Calculated properties

orthorhombic Mo<sub>2</sub>WNbSe<sub>8</sub> [Imm2], neutral Se-site vacancy (site 4 of 4), cell size N<sub>atoms</sub> = 24 by HSE06 hybrid DFT (remark: doubtful: the average over energy may be far from the value at the Fermi level itself, and can even change the other way) → DOS within ~0.4 eV of E<sub>F</sub> 0.105 states/eV per atom
tetragonal Ag<sub>4</sub>La<sub>3</sub>Mg [P4/mmm], neutral Ag-site vacancy (13-fold site), cell size N<sub>atoms</sub> = 32 by r2SCAN+D3(BJ)+SOC → DOS within ~0.4 eV of E<sub>F</sub> 0.860 states/eV per atom